Calculated properties

* 2H-MoS2 (#194), hafnium at the molybdenum position, Δμ_i = 0 for all elements, relative to the elemental phases: r2SCAN+rVV10 with HSE06 band edges (remark: not checked against measurements) formation energy with the Fermi level at midgap -1.11 eV, q minimizing the formation energy E_f(q) at E_F = E_g/2 above the VBM -1 e
* InAs, gallium at the indium position, Δμ_i = 0 for all elements, relative to the elemental phases: rev-vdW-DF2 with HSE06 band edges (remark: not checked against measurements) formation energy with the Fermi level at midgap -0.28 eV, q minimizing the formation energy E_f(q) at E_F = E_g/2 above the VBM 0.00 e
* GaAs, cobalt at the gallium position, Δμ_i = 0 for all elements, relative to the elemental phases: rev-vdW-DF2 with HSE06 band edges (remark: not checked against measurements) formation energy with the Fermi level at midgap 1.55 eV, q minimizing the formation energy E_f(q) at E_F = E_g/2 above the VBM -1 e
* α-quartz GeO2, lithium interstitial defect, Δμ_i = 0 for all elements, relative to the elemental phases: rev-vdW-DF2 with HSE06 band edges (remark: a lower state may be missing; not checked against measurements) formation energy with the Fermi level at midgap -3.33 eV, q minimizing the formation energy E_f(q) at E_F = E_g/2 above the VBM 1 e